Computed values

rhombohedral Gd₂H₄Se (R3̄m, #166) was studied in DFT-r2SCAN, where its average Bader charge of Gd equals 1.86 e, its average Bader charge of H equals -0.62 e and its average Bader charge of Se equals -1.22 e. trigonal SrPtOsO₆ (P312, #149) was studied in DFT-r2SCAN, where its conduction-band effective mass equals 3.20 m_e.